First-principles data

We ran r2SCAN meta-GGA on Ca5AgZn4 (space group P4/mmm, No. 123) and found that its shortest Ca–Zn distance is 3.16 angstrom and its shortest Ca–Ag distance is 3.20 angstrom.

When C12H13NO4S (space group P-1, No. 2) is calculated with r2SCAN+rVV10, the energy offset between the first and second valence bands is 0.01 eV.

We ran HSE06 hybrid DFT on BiCrSe2 (space group R-3m) and found that its theoretical bandgap energy is 0.00 eV.

When Nb3CuC (space group Cmcm, No. 63) is calculated with r2SCAN meta-GGA, the volume is 14.5 Å³/atom.

When CsMn4S8 (space group R-3m, No. 166) is calculated with r2SCAN+rVV10, the spin polarization of the current is -34 %.

We ran r2SCAN meta-GGA on Y6Ni2Bi (space group Immm, No. 71) and found that its 4d-projected local density of states at the Fermi level per eV per yttrium atom is 0.90, its 3d-projected local density of states at the Fermi level per eV per nickel atom is 0.37, its 6s-projected local density of states at the Fermi level per eV per bismuth atom is 0.045 and its 6p-projected local density of states at the Fermi level per eV per bismuth atom is 0.21.

We ran r2SCAN meta-GGA on ScPdGa5 (space group P4/mmm, No. 123) and found that its magnitude of C_Q(Pd) is 4.71 MHz and its max. NQR freq. (Pd) is 1.41 MHz.

When ordered Ta1.5Nb0.5Ru (space group Cmmm, No. 65) is calculated with r2SCAN meta-GGA, the unscreened free-carrier plasma energy ħω_p is 4.25 eV, the smallest principal Drude plasma energy ħω_p is 3.77 eV, the lowest plasmon energy ħω_pl is 15.52 eV, the fraction of incident sunlight absorbed by an opaque specimen is 38 %, the luminous transmittance of a 10 nm thick film is 10 % and the hyperbolic bandwidth is 0.00 eV.

We ran r2SCAN meta-GGA on Ca3ZnIn3Ge2 (space group P-62m, No. 189) and found that its worst-axis ρ_0λ is 27.5 ×10⁻¹⁶ Ω m².

We ran r2SCAN meta-GGA on Pd2RhSe2 (space group Ibam, No. 72) and found that its formation enthalpy is -0.31 eV atom⁻¹.

We ran r2SCAN meta-GGA on TiNiIrPt (space group Pmmm) and found that its theoretical bandgap energy is 0.00 eV.

When Na6VBr8 (space group Fm-3m, No. 225) is calculated with HSE06 hybrid DFT, the theoretical direct gap E_g^dir is 4.19 eV.